Calculated properties

compound  symmetry  case  theory  remark  result
Pb2 S1 Te1  R-3m  neutral O at an interstitial site, 28-atom simulation cell  r2SCAN  -  calculated maximum bandgap in the neighbourhood of the Fermi energy 0.732 eV; calculated gap between the highest occupied and lowest unoccupied levels 0.732 eV
barium calcium hafnium oxide Ba2CaHf3O9  Amm2  -  r2SCAN  doubtful: it includes the strain energy of another functional's geometry  ΔE_f -3.67 eV per atom
beta-FeP4  C2/c  (001) surface, 19.2 Å film  PBEsol  doubtful  mean nearest-neighbour distance 2.185 Å; slab thickness between the outermost nuclei 17.43 Å; min. internuclear distance 2.103 Å
β-InSe  P6_3/mmc  two-dimensional crystal, 1L  PBE+D3(BJ)  -  direction-averaged hole mass m_h (harmonic mean) 4.444 m_0
Bi2 In1 Sb1 Te6  Cm  two-dimensional crystal, 2L  LDA  doubtful  electron affinity (EA) 5.03 eV
indium gallium aluminum phosphide InGaAlP3  C222_1  -  HSE06@PBE  -  calculated E_g 2.24 eV
C1 Hf1 N2 Nb2  P-3m1  substitutional Na impurity at the Hf site, site fraction 1/4  optB86b-vdW  -  N(E) within ~0.4 eV of E_F 0.283 states/eV per atom
SrNi2As2  I4/mmm  neutral As vacancy, under +3% of biaxial strain in the (001) plane (on the ordered crystal's own axes), 25-atom cell  r2SCAN  -  N(E) within ~0.4 eV of E_F 0.548 states/eV per atom
GeAsSe  -  Al substituting for Ge (site 2 of 2) in a sheet, 1 in 8  r²SCAN+D3(BJ)  -  total spin moment m_s of the cell 1 Bohr magnetons; maximum site-projected spin moment 0.065 Bohr magnetons
SnC  Pnnm  -  PW91  -  N(E) within ~0.2 eV of E_F 0.071 states/eV per atom
C4 Ge1 Si3 Sn2  P3m1  substitutional N impurity at the C site (next to 3 Si and 1 Sn), site fraction 1/16  PBE+D3  doubtful: it includes the strain energy of another functional's geometry  substitutional energy -0.04 eV
platinum palladium telluride PtPdTe4  C2/m  -  LDA  -  N(E) within ~0.2 eV of E_F 0.449 states/eV per atom
Mo1 Se1 Te1  -  neutral Te-on-Se antisite (site 1 of 2) in a sheet, 36-atom simulation cell  HSE06@PBE  doubtful  ionisation energy 5.08 eV
In4GaBP3As3  Cm  -  r2SCAN  -  density ρ 5.093 g cm⁻³; mean nearest-neighbour distance 2.334 Å; a-axis lattice constant 13.33 Å; lattice parameter b 4.012 Å; c-axis lattice parameter 11.58 Å; angle β between the conventional lattice vectors a and c 115.5 degrees
Pt3 S2 Se4  C2/m  two-dimensional crystal, 1L  PBE+D3(BJ)  -  electron affinity (EA) 4.35 eV
MoP  P63/mmc  (10-10) surface, 5.5 Å film  PBE  doubtful: it includes the strain energy of another functional's geometry  γ_surf 1.51 J/m²